Computed values

1. NaCoPO4 (space group P2_1/c): r²SCAN+U occupation n_3d per Co atom 7.2, DOS-weighted average of E − E_VBM over occupied Co 3d states -2.32 eV, occupation n_3p per P atom 1.1, DOS-weighted average of E − E_VBM over occupied P 3p states -5.65 eV, occupation n_2p per O atom 5.1, DOS-weighted average of E − E_VBM over occupied O 2p states -3.43 eV
2. Ta2Ru (space group P-3m1): r2SCAN G-modulus 112 GPa, modulus of elasticity in tension 293 GPa, Poisson's ratio 0.31, density 15.7 g/cc, hydrostatic bulk modulus 250 GPa, elastic anisotropy (universal index) 0.36
3. Sc5CoIn2 (space group Pbam): r2SCAN occupation n_3d per Sc atom 1.8, centroid of the occupied Sc 3d PDOS (EF = 0) -1.33 eV, occupation n_3d per Co atom 7.8, centroid of the occupied Co 3d PDOS (EF = 0) -2.14 eV, occupation n_5s per In atom 1.3, centroid of the occupied In 5s PDOS (EF = 0) -5.88 eV
4. Sc2Zn2Al (space group P4/mbm): r2SCAN abs(CQ) for Zn 10.4 MHz, highest NQR transition frequency for Zn 2.87 MHz, electric field gradient Vzz at Al 1.20 ×10²¹ V/m², ηQ(Al) 0.00, abs(CQ) for Al 4.27 MHz, highest NQR transition frequency for Al 1.28 MHz
5. Ba3Nb2O7 (space group Cmmm): r²SCAN+rVV10 real part of the dielectric function at 633 nm -0.45, imaginary part of the dielectric function at 633 nm 1.0
6. Pt2AuSi4 (space group R-3m): r2SCAN Im ε_inter at ħω = 3 eV 9.4, Im ε_inter at ħω = 5 eV 8.6
7. Sr2Cu5Si3 (space group Ibam): r2SCAN real part of the dielectric function at 633 nm -8.0, imaginary part of the dielectric function at 633 nm 13
8. BaGe7P12 (space group R-3): r2SCAN C11 115 GPa, C12 24.0 GPa, C13 21.7 GPa, C33 90.6 GPa, C44 31.8 GPa, C14 -1.4 GPa
9. Sc3Ag2Ga (space group P4/mmm): r2SCAN (ρλ)_max (worst transport axis) 19.2 ×10⁻¹⁶ Ω m²
10. Ti3AuC (space group P2_1/m): r2SCAN mean Bader effective charge QB of Ti 1.25 e, mean Bader effective charge QB of Au -1.54 e, mean Bader effective charge QB of C -2.21 e
11. LaRh2In5 (space group Immm): r2SCAN occupation n_5d per La atom 1.9, centroid of the occupied La 5d PDOS (EF = 0) -2.04 eV, occupation n_4f per La atom 0.2, centroid of the occupied La 4f PDOS (EF = 0) -1.24 eV, occupation n_4d per Rh atom 8.5, centroid of the occupied Rh 4d PDOS (EF = 0) -2.24 eV
12. La8CuSi2 (space group C2/m): r2SCAN optical reflectivity R at 450 nm 56 %, optical reflectivity R at 550 nm 60 %, optical reflectivity R at 633 nm 61 %, optical reflectivity R at 650 nm 62 %